crystal, case, method, remark, average chain tilt angle with respect to the surface normal [deg]
bare rutile TiO2(110), "ordered monolayer of the alcohol C8H18O (R-OH → RO* + H*, R = octyl, H* on a surface anion), coverage 5.23 molecules nm⁻², 2 per surface cell", rev-vdW-DF2, "this kind of calculation missed its lab check; sensitive to the slab's thickness; such tilts were far too large; protons moved, so the layer isn't quite the equation's product", 12
"bare tetragonal SrTiO3(001), TiO2-ended", "ordered monolayer of the sulfonic acid C18H38O3S (R-SO3H → RSO3* + H*, R = octadecyl, H* on a surface anion), coverage 2.2 molecules nm⁻², 2 per surface cell", rev-vdW-DF2, this kind of calculation missed its lab check; such tilts were far too large, 65.5
bare Ta(110) surface, "ordered monolayer of the carboxylic acid C9H18O2 (R-COOH → RCOO* + ½ H2, R = octyl), coverage 3.72 molecules nm⁻², 2 per surface cell", rev-vdW-DF2, "this kind of calculation missed its lab check; such tilts were far too large; a carboxylate has bent over, and binds through its carbon too", 50.5
clean (110) facet of RuAl, "ordered monolayer of the thiol C11H24OS (R-SH → RS* + ½ H2, R = 11-hydroxyundecyl), coverage 3.19 molecules nm⁻², 2 per surface cell", rev-vdW-DF2, this kind of calculation missed its lab check; r2SCAN+rVV10's magnetism here may be an artefact; such tilts were far too large, 58.5
clean (111) facet of Cu2O, "ordered monolayer of the phosphonic acid C4H11O3P (R-PO(OH)2 → RPO3H* + H*, R = butyl, H* on a surface anion), coverage 4.84 molecules nm⁻², 3 per surface cell", rev-vdW-DF2, "this kind of calculation missed its lab check; such tilts were far too large; a non-stoichiometric surface may be more stable; not every molecule is bonded to the surface; protons moved, so the layer isn't quite the equation's product; includes a rearrangement of the surface", 34.7
"bare CoSi2(111), ending in a Si-Co-Si trilayer", "ordered monolayer of the amine C4H11N (R-NH2 → RNH2*, R = butyl), 4.1 molecules per nm², 2 per cell", rev-vdW-DF2, this kind of calculation missed its lab check; such tilts were far too large; not every molecule is bonded to the surface, 28
bare Ir(111) surface, "ordered monolayer of the carboxylic acid C13H10O2 (R-COOH → RCOO* + ½ H2, R = biphenyl-4-yl), coverage 3.93 molecules nm⁻², 2 per surface cell", rev-vdW-DF2, this kind of calculation missed its lab check; such tilts were far too large, 10.5
bare Ru(10-10) surface, "ordered monolayer of the thiol C8H18S (R-SH → RS* + ½ H2, R = octyl), coverage 3.49 molecules nm⁻², 2 per surface cell", rev-vdW-DF2, this kind of calculation missed its lab check; such tilts were far too large, 54